Relaxed structures from a DFT study of an O vacancy near the interface of HfSiO4 on Si(001)

They can include metastable forms and reference structures, such as a clean host or a free molecule. Learned potentials proposed many of the starting structures, and made any amorphous part.

A reaction's end (H5Hf19O87Si123, charge +1), relaxed in r2SCAN:
234
Lattice="10.8885 0 0 0 10.8885 0 -1.2979 0.0441 32.6726" pbc="T T T"
O 1.207 3.931 0.049
O 9.237 1.423 0.129
O 3.589 6.81 0.061
Si 0.255 5.218 0.448
Si 4.823 5.77 0.438
Si 5.633 10.244 0.459
Si 8.1 2.498 0.621
Si 7.432 8.641 0.616
Si 10.343 0.344 0.681
Si 2.28 2.877 0.735
Si 2.553 7.922 0.723
Si 9.329 4.174 1.721
Si 6.484 1.234 1.765
Si 6.454 6.865 1.789
Si 3.844 4.139 1.895
Si 3.846 9.521 1.854
Si 9.191 9.558 1.872
Si 1.042 1.404 2.031
Si 1.107 6.717 2.054
Si 5.189 2.675 3.145
Si 7.891 5.477 3.082
Si 10.558 8.16 3.213
Si 2.466 10.876 3.221
Si 7.859 0.012 3.272
Si 10.58 2.833 3.277
Si 5.128 8.137 3.277
Si 2.507 5.415 3.377
Si 6.566 4.071 4.489
Si 3.808 1.369 4.571
Si 9.229 1.408 4.591
Si 9.196 6.801 4.561
Si 1.083 9.509 4.558
Si 6.504 9.517 4.614
Si 1.082 4.084 4.674
Si 3.827 6.809 4.688
Si 10.616 0.013 5.906
Si 7.88 2.748 5.941
Si 5.221 5.409 5.932
Si 2.443 2.692 5.974
Si 10.582 5.467 5.955
Si 7.866 8.149 5.958
Si 2.427 8.179 5.972
Si 5.147 10.893 5.953
Si 1.076 1.332 7.327
Si 6.523 1.37 7.291
Si 3.826 4.073 7.289
Si 9.242 4.087 7.323
Si 1.067 6.814 7.309
Si 6.534 6.774 7.338
Si 3.791 9.534 7.334
Si 9.257 9.531 7.271
Si 2.459 5.45 8.634
Si 7.889 10.88 8.631
Si -0.287 2.709 8.675
Si 5.173 2.721 8.653
Si 7.894 5.425 8.708
Si 5.156 8.149 8.681
Si -0.287 8.172 8.65
Si 2.43 10.876 8.705
Si 9.217 1.338 10.027
Si 3.828 1.368 10.013
Si 1.108 4.092 9.992
Si 9.263 6.815 10.027
Si 1.064 9.49 10.044
Si 6.55 9.515 10.016
Si 6.511 4.058 10.055
Si 3.796 6.786 10.054
Si 2.493 2.76 11.345
Si 7.84 2.669 11.415
Si 5.175 5.434 11.426
Si -0.248 5.452 11.354
Si 2.427 8.141 11.421
Si 7.895 8.146 11.398
Si -0.326 10.839 11.371
Si 5.193 10.892 11.359
Si 1.107 1.349 12.575
Si 9.242 4.088 12.65
Si 3.847 9.531 12.701
Si 6.483 1.31 12.839
Si 3.83 4.074 12.805
Si 1.073 6.77 12.802
Si 6.554 6.791 12.789
Si 9.212 9.496 12.802
Si -0.273 2.668 13.873
Si 2.464 0.058 13.952
Si 7.931 5.374 14.114
Si 5.183 8.199 14.112
Si 5.144 2.701 14.228
Si 2.479 5.444 14.169
Si -0.305 8.132 14.16
Si 7.813 10.791 14.212
Si 9.301 1.357 15.276
Si 1.052 3.949 15.3
Si 1.172 9.579 15.299
Si 3.666 1.347 15.524
Si 3.88 6.833 15.513
Si 6.589 4.024 15.558
Si 9.194 6.803 15.571
Si 6.473 9.431 15.708
Si -0.106 0.135 16.582
Si -0.479 5.082 16.59
Si 5.629 5.827 16.71
Si 2.674 8.475 16.706
Si 1.969 2.425 16.846
Si 8.279 2.834 16.756
Si 7.326 7.498 16.911
Si 4.803 10.693 16.861
O 9.305 4.057 17.194
O 0.909 1.227 17.352
O 3.686 9.581 17.577
H 10.04 10.245 17.605
O 1.69 7.861 17.843
O 0.481 5.438 17.982
O 5.334 0.742 18.116
O 8.138 1.955 18.093
H 5.242 5.47 18.097
H 1.118 4.704 18.192
O 2.157 3.138 18.311
O 7.638 7.503 18.529
Hf 0.589 7.146 19.249
O 3.155 0.756 19.601
Si 4.793 1.083 19.593
O -0.319 0.462 19.816
O 9.958 8.498 19.785
O 4.025 7.783 19.869
Hf 8.826 1.773 19.951
Hf 1.456 2.152 19.996
O -0.172 3.303 20.11
O 1.337 9.252 20.083
Hf 3.299 9.575 20.091
O 5.097 2.543 20.177
O 4.298 5.112 20.219
O 7.486 0.435 20.323
O 1.896 6.312 20.347
O 8.283 3.67 20.408
Hf 8.21 7.3 20.399
Si -0.174 9.84 20.434
O 5.181 10.644 20.536
Si 9.646 4.552 20.6
Si 3.502 6.453 20.663
O 2.692 3.233 21.045
Si 4.235 3.688 20.994
O 7.613 9.027 21.284
Si 6.638 10.411 21.468
O 7.009 6.265 21.663
O 1.388 1.015 21.894
O -0.468 9.867 22.016
O 9.333 1.639 22.092
O 3.136 9.833 22.109
O 9.935 4.776 22.222
O 3.671 6.734 22.217
O 9.296 7.383 22.313
O 4.898 3.94 22.486
O 5.723 9.257 22.592
O 6.921 0.583 22.699
Si 2.654 0.397 22.764
O 3.845 1.427 22.899
Si 8.041 1.684 23.131
Si 9.677 6.054 23.184
Hf 7.362 8.022 23.214
Hf -0.183 0.382 23.303
Hf 6.572 5.042 23.347
O 7.359 3.131 23.364
Hf 4.178 8.212 23.411
O 5.746 6.989 23.942
O 8.266 5.944 24.034
O 2.119 8.015 24.034
O 1.84 0.095 24.137
O 0.069 6.213 24.13
Hf 4.577 2.732 24.222
O 8.933 1.019 24.354
O 7.843 9.188 24.645
Si 1.351 6.84 24.872
O -0.234 10.014 24.931
O 5.642 1.319 25.022
O 5.634 4.409 25.156
O 2.445 5.68 25.199
O 3.979 9.291 25.19
O 3.006 3.138 25.329
Hf 1.753 9.45 25.748
Hf 8.881 10.346 25.813
Si 2.521 4.413 26.212
O 0.956 7.694 26.189
Si 5.909 1.121 26.586
Si 4.529 9.309 26.724
O 7.45 0.708 26.902
O -1.054 1.186 26.947
O 1.062 4.303 26.93
O 5.648 8.19 27.066
O 5.072 10.762 27.125
Hf 5.712 4.454 27.24
O 1.184 10.636 27.221
O 5.625 2.527 27.29
O 3.586 4.637 27.441
O 8.982 9.176 27.397
O 3.147 9.123 27.526
O 7.628 4.74 27.74
Si 0.205 0.796 27.831
O 1.137 2.033 28.39
O 5.182 6.169 28.646
Si 5.799 7.674 28.627
Hf 8.403 1.115 28.68
Hf 0.599 4.112 28.782
O 9.568 3.219 28.883
Si 8.477 8.9 28.903
Si 8.65 4.614 28.992
O 7.385 7.69 28.993
O 3.546 0.866 29.064
O -0.92 5.623 29.058
O -0.594 0.324 29.191
O 7.837 10.278 29.45
O 5.259 3.835 29.525
Si 2.316 1.713 29.577
O 1.622 5.732 29.636
O 4.908 8.597 29.584
Hf 3.673 5.065 29.709
Hf 3.347 9.805 29.695
O 7.161 2.089 29.772
O -1.082 8.521 29.817
O 2.409 3.326 29.892
O 1.621 8.785 29.932
O 7.725 4.561 30.333
Si 6.544 3.414 30.427
Hf 0.181 7.029 30.407
O 1.583 0.673 30.595
Hf 0.195 10.108 30.743
O 3.982 5.387 31.591
O 3.848 10.276 31.578
O -0.945 6.099 31.718
H 6.552 8.283 31.917
O 6.103 3.192 31.956
O -1.052 10.793 32.035
O 0.402 8.432 32.062
H 1.691 2.219 32.319

A reaction's end (H5Hf19O87Si123, charge +1), relaxed in r2SCAN:
234
Lattice="10.8885 0 0 0 10.8885 0 -1.2979 0.0441 32.6726" pbc="T T T"
O 9.245 1.441 0.128
O 1.213 3.948 0.052
O 3.595 6.823 0.059
Si 4.826 5.78 0.438
Si 5.633 10.254 0.445
Si 0.252 5.227 0.455
Si 8.101 2.508 0.624
Si 7.438 8.659 0.614
Si 10.349 0.36 0.681
Si 2.285 2.893 0.737
Si 2.554 7.931 0.72
Si 9.328 4.188 1.724
Si 6.485 1.246 1.763
Si 6.458 6.882 1.786
Si 3.847 9.537 1.847
Si 3.848 4.156 1.899
Si 9.195 9.578 1.873
Si 1.047 1.422 2.034
Si 1.108 6.732 2.055
Si 5.198 2.695 3.147
Si 7.895 5.499 3.082
Si 2.474 0.008 3.221
Si 10.566 8.183 3.215
Si 7.864 0.033 3.273
Si 10.586 2.855 3.281
Si 5.133 8.16 3.274
Si 2.512 5.437 3.381
Si 6.572 4.096 4.492
Si 3.814 1.394 4.572
Si 9.234 1.432 4.595
Si 9.2 6.827 4.56
Si 1.091 9.534 4.562
Si 6.51 9.541 4.616
Si 1.087 4.11 4.68
Si 3.833 6.836 4.69
Si 10.625 0.042 5.911
Si 7.888 2.778 5.946
Si 5.229 5.438 5.936
Si 5.157 0.034 5.955
Si 2.453 2.72 5.978
Si 10.586 5.499 5.957
Si 2.436 8.207 5.979
Si 7.875 8.178 5.961
Si 1.086 1.364 7.333
Si 6.531 1.402 7.296
Si 3.834 4.104 7.294
Si 9.249 4.121 7.329
Si 1.068 6.848 7.315
Si 6.542 6.807 7.342
Si 3.802 9.568 7.338
Si 9.265 9.561 7.275
Si 7.9 0.026 8.634
Si 2.457 5.477 8.634
Si 2.446 0.025 8.712
Si -0.275 2.747 8.68
Si 5.186 2.759 8.663
Si 7.904 5.464 8.716
Si -0.274 8.216 8.663
Si 5.167 8.186 8.685
Si 3.841 1.409 10.025
Si 9.23 1.377 10.026
Si 1.118 4.122 10.012
Si 3.787 6.825 10.039
Si 9.275 6.855 10.034
Si 6.562 9.555 10.024
Si 6.523 4.1 10.067
Si 1.08 9.54 10.061
Si -0.299 0.019 11.385
Si 5.207 0.046 11.37
Si 7.866 2.708 11.419
Si 2.505 2.79 11.372
Si -0.236 5.495 11.367
Si 5.154 5.481 11.409
Si 2.439 8.175 11.429
Si 7.915 8.195 11.406
Si 1.12 1.404 12.638
Si 9.266 4.122 12.664
Si 3.856 9.571 12.707
Si 6.505 1.358 12.844
Si 3.831 4.128 12.82
Si 1.085 6.813 12.822
Si 6.531 6.838 12.751
Si 9.254 9.555 12.799
Si 2.47 0.06 13.992
Si -0.208 2.783 13.951
Si 7.874 5.403 14.045
Si 5.218 8.267 14.113
Si 5.153 2.751 14.224
Si 2.474 5.483 14.207
Si -0.295 8.177 14.177
Si 7.875 10.862 14.201
Si 9.348 1.435 15.29
Si 9.112 6.82 15.448
Si 1.194 9.583 15.395
Si 3.68 1.394 15.512
Si 1.058 4.072 15.47
Si 3.917 6.876 15.495
Si 6.601 4.065 15.558
Si 6.554 9.505 15.689
Si -0.09 0.197 16.618
Si -0.561 5.266 16.653
Si 5.644 5.872 16.709
Si 2.839 8.546 16.743
Si 8.316 2.909 16.771
Si 4.935 10.816 16.82
Si 2.024 2.458 16.903
Si 7.34 7.538 16.887
O 9.295 4.149 17.263
O 0.91 1.286 17.428
O 3.895 9.655 17.531
H 10.017 10.305 17.61
O 0.073 6.065 17.933
O 5.378 0.835 18.123
O 8.153 1.978 18.078
H 5.239 5.535 18.097
O 2.202 8.101 18.195
O 2.381 3.012 18.388
O 7.657 7.503 18.513
Hf 0.756 7.283 19.235
O 3.148 0.667 19.605
Si 4.778 1.021 19.601
O -0.405 0.36 19.819
O 9.965 8.414 19.838
Hf 8.778 1.612 19.914
Hf 3.274 9.443 19.915
Hf 1.51 2.086 19.958
H 9.612 5.586 20.047
O -0.184 3.191 20.142
O 4.139 7.716 20.15
O 1.301 9.276 20.194
O 7.442 0.309 20.286
O 5.086 2.451 20.252
O 4.297 5.034 20.274
O 1.907 6.26 20.381
Hf 8.157 7.305 20.402
O 8.216 3.507 20.485
Si -0.23 9.783 20.507
O 5.154 10.534 20.48
Si 9.605 4.219 20.78
Si 3.492 6.35 20.785
Si 4.216 3.605 21.029
O 2.672 3.154 21.095
O 7.57 8.964 21.279
Si 6.567 10.342 21.47
O 6.999 6.2 21.648
O 1.36 0.919 21.857
O 3.14 9.742 22.04
O 9.313 1.591 22.073
O -0.575 9.815 22.075
O 9.924 4.677 22.295
O 9.287 7.276 22.268
O 3.6 6.525 22.365
O 4.876 3.856 22.523
O 6.882 0.572 22.647
O 5.716 9.229 22.606
Si 2.636 0.285 22.704
O 3.807 1.339 22.905
Si 8.015 1.652 23.109
Si 9.64 5.998 23.212
Hf 7.324 7.968 23.23
Hf -0.199 0.35 23.311
Hf 4.102 8.172 23.343
O 7.378 3.116 23.355
Hf 6.515 4.991 23.364
O 5.718 6.958 23.921
O 8.226 5.909 24.041
O 2.063 7.981 24.014
O 1.828 10.885 24.091
Hf 4.503 2.661 24.227
O 0.028 6.168 24.151
O 8.896 0.978 24.336
O 7.845 9.138 24.639
Si 1.323 6.804 24.872
O 5.644 1.299 25.009
O -0.253 10.004 24.954
O 5.593 4.353 25.159
O 2.415 5.646 25.201
O 3.965 9.197 25.155
O 2.947 3.093 25.346
Hf 1.733 9.415 25.741
Hf 8.853 10.321 25.814
Si 2.487 4.385 26.22
O 0.933 7.662 26.187
Si 5.889 1.086 26.576
Si 4.514 9.25 26.69
O 7.429 0.683 26.908
O 9.817 1.163 26.94
O 1.029 4.291 26.941
O 5.638 8.144 27.054
O 5.05 10.711 27.073
Hf 5.682 4.409 27.243
O 1.183 10.627 27.207
O 5.585 2.481 27.293
O 3.561 4.609 27.441
O 8.959 9.154 27.397
O 3.132 9.087 27.499
O 7.603 4.704 27.733
Si 0.194 0.777 27.818
O 1.12 2.016 28.385
O 5.166 6.138 28.646
Si 5.786 7.642 28.619
Hf 8.39 1.097 28.681
Hf 0.578 4.093 28.793
O 9.548 3.198 28.884
Si 8.459 8.881 28.906
O 3.53 0.845 29.04
Si 8.629 4.594 28.986
O 7.37 7.669 28.994
O -0.941 5.603 29.058
O -0.604 0.303 29.18
O 5.238 3.808 29.524
O 7.824 10.261 29.453
Si 2.305 1.694 29.565
O 1.604 5.714 29.644
O 4.892 8.573 29.568
Hf 3.656 5.047 29.713
Hf 3.339 9.788 29.681
O 7.146 2.071 29.772
O -1.096 8.508 29.817
O 2.398 3.306 29.888
O 1.61 8.776 29.921
O 7.705 4.547 30.326
Si 6.528 3.397 30.426
Hf 0.167 7.019 30.407
O 1.577 0.661 30.591
Hf 0.186 10.1 30.74
O 3.975 5.383 31.59
O 3.85 10.269 31.562
O -0.962 6.103 31.72
H 6.562 8.302 31.915
O 6.093 3.188 31.957
O -1.049 10.802 32.034
O 0.398 8.428 32.056
H 1.694 2.234 32.318

A reaction's end (H5Hf19O87Si123, charge +1), relaxed in r2SCAN:
234
Lattice="10.8885 0 0 0 10.8885 0 -1.2979 0.0441 32.6726" pbc="T T T"
O 1.209 3.947 0.048
O 9.243 1.435 0.123
O 3.592 6.819 0.058
Si 4.824 5.778 0.44
Si 5.632 10.25 0.441
Si 0.249 5.227 0.451
Si 8.1 2.503 0.621
Si 7.435 8.653 0.614
Si 10.35 0.355 0.673
Si 2.281 2.891 0.734
Si 2.552 7.93 0.717
Si 9.325 4.185 1.721
Si 6.482 1.242 1.76
Si 6.454 6.879 1.788
Si 3.845 9.535 1.844
Si 3.843 4.153 1.898
Si 9.194 9.574 1.869
Si 1.043 1.418 2.03
Si 1.105 6.731 2.052
Si 5.193 2.69 3.145
Si 7.891 5.494 3.081
Si 2.469 0.004 3.219
Si 10.561 8.179 3.213
Si 7.861 0.029 3.271
Si 10.581 2.85 3.278
Si 5.127 8.157 3.274
Si 2.507 5.434 3.379
Si 6.566 4.09 4.491
Si 3.809 1.389 4.57
Si 9.229 1.428 4.594
Si 9.195 6.822 4.558
Si 1.085 9.53 4.561
Si 6.505 9.537 4.614
Si 1.081 4.105 4.677
Si 3.826 6.832 4.69
Si 10.619 0.036 5.911
Si 7.882 2.773 5.947
Si 5.222 5.433 5.936
Si 5.15 0.029 5.954
Si 2.447 2.714 5.975
Si 10.579 5.494 5.955
Si 2.428 8.202 5.98
Si 7.868 8.172 5.959
Si 1.08 1.359 7.332
Si 6.523 1.397 7.297
Si 3.827 4.097 7.294
Si 9.243 4.117 7.328
Si 1.059 6.841 7.315
Si 6.536 6.802 7.342
Si 3.795 9.563 7.338
Si 9.258 9.555 7.275
Si 7.89 0.018 8.633
Si 2.449 5.469 8.634
Si 2.438 0.02 8.713
Si -0.282 2.742 8.679
Si 5.176 2.752 8.665
Si 7.896 5.459 8.716
Si -0.285 8.208 8.664
Si 5.159 8.18 8.685
Si 3.831 1.402 10.03
Si 9.221 1.37 10.022
Si 1.11 4.115 10.014
Si 3.779 6.818 10.037
Si 9.263 6.851 10.04
Si 6.552 9.549 10.027
Si 6.515 4.093 10.065
Si 1.071 9.531 10.058
Si 5.196 0.037 11.377
Si 7.855 2.698 11.416
Si 2.495 2.782 11.38
Si -0.245 5.488 11.367
Si 5.145 5.474 11.406
Si 2.431 8.168 11.428
Si 7.899 8.19 11.415
Si -0.311 10.898 11.378
Si 1.106 1.386 12.635
Si 9.255 4.112 12.658
Si 3.845 9.56 12.714
Si 6.496 1.351 12.847
Si 3.829 4.123 12.823
Si 1.078 6.807 12.82
Si 6.509 6.831 12.759
Si 9.241 9.557 12.801
Si -0.227 2.762 13.942
Si 2.454 0.045 13.997
Si 7.863 5.393 14.038
Si 5.195 8.255 14.135
Si 5.15 2.743 14.23
Si 2.471 5.478 14.205
Si -0.305 8.178 14.166
Si 7.859 10.859 14.214
Si 9.329 1.437 15.306
Si 1.056 4.047 15.438
Si 9.104 6.817 15.422
Si 1.175 9.572 15.405
Si 3.671 1.381 15.508
Si 3.886 6.871 15.529
Si 6.6 4.063 15.565
Si 6.54 9.495 15.704
Si -0.104 0.196 16.619
Si -0.533 5.277 16.6
Si 5.638 5.87 16.709
Si 8.331 2.939 16.792
Si 2.788 8.533 16.791
Si 4.915 10.807 16.831
Si 2.019 2.452 16.893
Si 7.347 7.522 16.881
O 9.318 4.184 17.253
O 0.904 1.284 17.421
O 3.866 9.653 17.554
H 10.001 10.317 17.62
O 0.19 6.104 17.807
O 5.357 0.853 18.118
O 8.177 2.052 18.136
H 5.258 5.525 18.103
O 2.137 8.149 18.257
O 2.382 3.008 18.377
O 7.694 7.456 18.499
Hf 0.688 7.196 19.288
O 3.147 0.669 19.634
Si 4.775 1.023 19.61
O -0.346 0.371 19.816
O 9.961 8.453 19.82
Hf 8.881 1.619 19.933
Hf 3.246 9.429 19.881
Hf 1.5 2.121 19.957
O -0.22 3.223 20.096
O 4.166 7.729 20.124
O 7.54 0.316 20.281
O 5.096 2.458 20.265
O 4.352 5.036 20.276
O 1.305 9.222 20.294
O 8.315 3.698 20.393
O 1.963 6.225 20.351
Hf 8.234 7.253 20.376
H 7.482 4.175 20.494
Si -0.212 9.782 20.521
O 5.204 10.543 20.455
Si 9.796 4.586 20.597
Si 3.536 6.359 20.764
Si 4.216 3.615 21.043
O 2.667 3.189 21.087
O 7.589 8.936 21.252
Si 6.614 10.33 21.436
O 7.064 6.083 21.584
O 1.369 0.941 21.857
O 9.303 1.651 22.045
O 3.179 9.767 22.037
O -0.61 9.868 22.075
O 9.964 4.717 22.238
O 3.634 6.55 22.343
O 9.289 7.323 22.313
O 4.874 3.875 22.534
O 6.904 0.569 22.617
O 5.751 9.236 22.589
Si 2.655 0.302 22.692
O 3.813 1.371 22.897
Si 8.014 1.664 23.089
Si 9.667 6.001 23.194
Hf 7.37 7.995 23.213
Hf -0.18 0.385 23.311
O 7.357 3.123 23.304
Hf 4.126 8.201 23.316
Hf 6.527 5.021 23.388
O 5.757 6.965 23.881
O 8.252 5.896 24.033
O 2.084 7.992 24.002
O 0.05 6.171 24.146
O 1.844 10.898 24.079
Hf 4.518 2.674 24.232
O 8.909 1.006 24.314
O 7.846 9.166 24.631
Si 1.34 6.816 24.86
O -0.241 10.031 24.941
O 5.659 1.3 25.002
O 3.991 9.204 25.141
O 5.607 4.358 25.173
O 2.433 5.661 25.205
O 2.958 3.105 25.348
Hf 1.754 9.426 25.727
Hf 8.866 10.343 25.803
Si 2.497 4.398 26.22
O 0.944 7.68 26.171
Si 5.901 1.088 26.57
Si 4.532 9.247 26.678
O 7.448 0.707 26.899
O -1.055 1.174 26.93
O 1.037 4.301 26.939
O 5.643 8.128 27.042
O 5.083 10.7 27.069
O 1.2 10.637 27.192
O 5.577 2.477 27.289
Hf 5.688 4.406 27.256
O 3.567 4.617 27.446
O 8.968 9.168 27.381
O 3.145 9.095 27.482
O 7.611 4.697 27.738
Si 0.21 0.782 27.808
O 1.133 2.022 28.379
Si 5.797 7.643 28.612
Hf 8.405 1.106 28.676
O 5.179 6.139 28.655
Hf 0.588 4.097 28.79
O 9.559 3.196 28.887
Si 8.471 8.889 28.891
O 3.54 0.848 29.033
Si 8.638 4.591 28.99
O 7.382 7.676 28.979
O -0.934 5.602 29.057
O -0.589 0.304 29.168
O 7.838 10.268 29.442
O 5.245 3.808 29.522
Si 2.315 1.698 29.56
O 1.611 5.717 29.645
O 4.904 8.581 29.555
Hf 3.662 5.05 29.716
Hf 3.35 9.791 29.673
O 7.154 2.073 29.765
O -1.085 8.511 29.802
O 2.407 3.309 29.887
O 1.621 8.781 29.914
O 7.712 4.545 30.329
Si 6.534 3.396 30.424
Hf 0.17 7.021 30.405
O 1.585 0.666 30.586
Hf 0.196 10.104 30.732
O 3.978 5.382 31.594
O 3.855 10.268 31.556
O -0.96 6.105 31.717
H 6.557 8.294 31.915
O 6.095 3.183 31.953
O 0.403 8.43 32.048
O -1.046 10.802 32.025
H 1.688 2.232 32.315

A reaction's end (H5Hf19O87Si123, charge +1), relaxed in HSE06:
234
Lattice="10.8885 0 0 0 10.8885 0 -1.2979 0.0441 32.6726" pbc="T T T"
O 1.201 3.947 0.091
O 3.597 6.824 0.092
O 9.249 1.437 0.155
Si 0.246 5.228 0.479
Si 4.823 5.778 0.456
Si 5.627 10.253 0.469
Si 8.104 2.504 0.636
Si 7.43 8.664 0.647
Si 10.348 0.355 0.707
Si 2.551 7.929 0.736
Si 2.278 2.895 0.764
Si 9.325 4.186 1.741
Si 6.485 1.246 1.777
Si 6.454 6.88 1.805
Si 3.845 4.157 1.919
Si 3.844 9.534 1.867
Si 9.189 9.581 1.901
Si 1.043 1.421 2.058
Si 1.105 6.735 2.073
Si 7.893 5.499 3.097
Si 2.473 0.006 3.239
Si 5.197 2.694 3.159
Si 10.562 8.184 3.233
Si 7.859 0.037 3.292
Si 10.582 2.856 3.297
Si 5.13 8.158 3.289
Si 2.51 5.439 3.396
Si 6.571 4.095 4.502
Si 3.815 1.394 4.583
Si 9.231 1.434 4.609
Si 9.198 6.825 4.572
Si 1.089 9.534 4.575
Si 6.506 9.54 4.627
Si 1.085 4.111 4.691
Si 3.83 6.836 4.704
Si 10.624 0.043 5.918
Si 5.228 5.437 5.943
Si 5.155 0.034 5.963
Si 2.453 2.719 5.984
Si 7.887 2.78 5.956
Si 10.584 5.5 5.966
Si 2.435 8.208 5.988
Si 7.873 8.178 5.968
Si 1.086 1.364 7.337
Si 6.53 1.402 7.301
Si 3.834 4.104 7.297
Si 9.249 4.122 7.335
Si 1.067 6.848 7.32
Si 6.542 6.806 7.346
Si 3.801 9.569 7.343
Si 9.265 9.562 7.278
Si 7.9 0.026 8.633
Si 2.458 5.477 8.633
Si 2.445 0.026 8.714
Si -0.274 2.747 8.68
Si 5.186 2.76 8.664
Si 7.903 5.465 8.718
Si -0.274 8.218 8.664
Si 5.167 8.186 8.685
Si 3.84 1.41 10.021
Si 9.23 1.377 10.023
Si 1.119 4.122 10.007
Si 3.788 6.825 10.036
Si 9.276 6.856 10.03
Si 6.564 9.554 10.019
Si 6.523 4.099 10.065
Si 1.08 9.54 10.059
Si -0.299 0.02 11.38
Si 5.209 0.047 11.36
Si 7.867 2.707 11.414
Si 2.507 2.792 11.365
Si -0.234 5.495 11.356
Si 5.155 5.481 11.402
Si 2.44 8.176 11.423
Si 7.916 8.195 11.398
Si 1.121 1.406 12.627
Si 9.268 4.124 12.651
Si 6.533 6.838 12.74
Si 3.861 9.572 12.693
Si 6.504 1.357 12.833
Si 3.833 4.128 12.811
Si 1.086 6.81 12.809
Si 9.253 9.554 12.788
Si -0.209 2.785 13.936
Si 2.477 0.064 13.973
Si 7.878 5.404 14.031
Si 5.222 8.267 14.096
Si 5.157 2.752 14.211
Si 2.476 5.483 14.194
Si -0.294 8.175 14.157
Si 7.871 10.859 14.188
Si 9.344 1.434 15.267
Si 9.114 6.821 15.431
Si 1.199 9.581 15.361
Si 3.685 1.397 15.496
Si 1.06 4.072 15.452
Si 6.609 4.065 15.541
Si 3.922 6.88 15.474
Si 6.551 9.5 15.675
Si -0.086 0.192 16.577
Si -0.558 5.267 16.633
Si 5.65 5.874 16.682
Si 2.841 8.553 16.719
Si 8.323 2.907 16.756
Si 4.933 10.814 16.808
Si 2.02 2.452 16.879
Si 7.345 7.537 16.871
O 9.3 4.147 17.232
O 0.917 1.274 17.375
O 3.888 9.66 17.51
H 10.031 10.303 17.578
O 0.069 6.063 17.916
O 5.377 0.824 18.116
O 8.165 1.987 18.069
H 5.237 5.531 18.066
O 2.189 8.108 18.16
O 2.364 2.998 18.367
O 7.663 7.503 18.496
Hf 0.768 7.278 19.21
O 3.159 0.674 19.604
Si 4.789 1.022 19.596
O -0.418 0.339 19.805
O 9.977 8.398 19.831
Hf 8.779 1.604 19.906
Hf 3.279 9.452 19.915
Hf 1.534 2.103 19.965
H 9.622 5.568 20.035
O -0.176 3.179 20.149
O 4.139 7.722 20.112
O 5.093 2.455 20.24
O 1.307 9.266 20.18
O 7.432 0.316 20.285
O 4.322 5.044 20.271
O 1.928 6.256 20.347
Hf 8.16 7.308 20.388
O 8.23 3.498 20.483
Si -0.222 9.771 20.496
O 5.155 10.539 20.48
Si 9.615 4.21 20.778
Si 3.505 6.36 20.762
Si 4.238 3.615 21.023
O 2.694 3.172 21.087
O 7.57 8.963 21.268
Si 6.572 10.342 21.467
O 7.016 6.206 21.646
O 1.366 0.923 21.85
O 3.145 9.751 22.037
O 9.313 1.579 22.069
O -0.557 9.809 22.061
O 9.932 4.678 22.288
O 3.606 6.558 22.336
O 9.29 7.274 22.253
O 4.891 3.856 22.519
O 6.891 0.563 22.648
O 5.724 9.228 22.601
Si 2.636 0.289 22.701
O 3.796 1.347 22.916
Si 8.02 1.646 23.107
Si 9.649 6.002 23.197
Hf 7.333 7.966 23.218
Hf -0.199 0.344 23.301
O 7.386 3.108 23.351
Hf 6.532 4.988 23.363
Hf 4.113 8.177 23.351
O 5.727 6.954 23.906
O 8.239 5.912 24.031
O 2.079 7.977 24.025
O 0.04 6.175 24.128
O 1.82 10.882 24.078
Hf 4.502 2.67 24.229
O 8.904 0.974 24.331
O 7.865 9.123 24.634
Si 1.321 6.806 24.872
O -0.255 10.011 24.948
O 5.632 1.307 25.016
O 5.604 4.354 25.154
O 2.405 5.648 25.214
O 3.96 9.203 25.165
O 2.951 3.106 25.349
Hf 1.724 9.419 25.738
Hf 8.851 10.316 25.812
Si 2.487 4.388 26.229
O 0.918 7.668 26.174
Si 5.885 1.088 26.577
Si 4.497 9.263 26.701
O 7.421 0.672 26.906
O 9.804 1.158 26.955
O 1.037 4.282 26.954
O 5.614 8.153 27.066
O 5.038 10.722 27.077
Hf 5.684 4.412 27.248
O 1.17 10.64 27.192
O 5.599 2.486 27.294
O 3.566 4.61 27.444
O 8.955 9.16 27.406
O 3.115 9.104 27.503
O 7.602 4.709 27.741
Si 0.185 0.774 27.826
O 1.106 2.011 28.401
Si 5.768 7.647 28.626
Hf 8.384 1.093 28.681
O 5.157 6.141 28.652
Hf 0.571 4.09 28.8
O 9.542 3.197 28.883
Si 8.452 8.883 28.91
Si 8.625 4.588 28.99
O 7.352 7.683 28.994
O 3.513 0.841 29.064
O -0.945 5.593 29.072
O -0.61 0.298 29.186
O 5.241 3.815 29.536
O 7.825 10.262 29.46
Si 2.287 1.69 29.58
O 4.872 8.569 29.576
Hf 3.651 5.04 29.729
O 1.594 5.707 29.658
Hf 3.329 9.791 29.709
O 7.146 2.073 29.772
O -1.109 8.501 29.827
O 2.387 3.301 29.89
O 1.597 8.787 29.935
O 7.704 4.542 30.329
Si 6.531 3.394 30.432
Hf 0.153 7.012 30.422
O 1.561 0.66 30.607
Hf 0.17 10.096 30.754
O 3.958 5.379 31.606
O 3.845 10.267 31.588
O -0.961 6.096 31.742
H 6.558 8.31 31.95
O 6.107 3.18 31.964
O 0.402 8.419 32.065
O -1.05 10.789 32.066
H 1.676 2.241 32.336
